DFT results

| crystal | space group | system | theory | result |
|---|---|---|---|---|
| Co6PdNi(11-20) surface | P3m1 | film thickness 3.8 Å | r²SCAN | electronic DOS in a window of about ±0.2 eV centered on the Fermi energy 0.834 states/eV per atom; spin polarisation near the Fermi level -72.22 %; largest atomic spin magnetic moment 2.217 Bohr magnetons |
| LaCuO3 | Imma | neutral Va(O) (5-fold site), 40-atom supercell | r²SCAN | maximum host-atom displacement 0.151 Å |
| Pt3Cu4(11-20) surface | R3m | film thickness 5.3 Å | HSE | vacuum work function 4.9 eV |
| FeAl2 | Fd-3m | neutral Va(Fe), 24-atom supercell | DFT-LDA | electronic DOS in a window of about ±0.4 eV centered on the Fermi energy 0.700 states/eV per atom; spin polarisation near the Fermi level -7.05 %; total spin magnetic moment of the cell 1.689 Bohr magnetons; largest atomic spin magnetic moment 1.002 Bohr magnetons |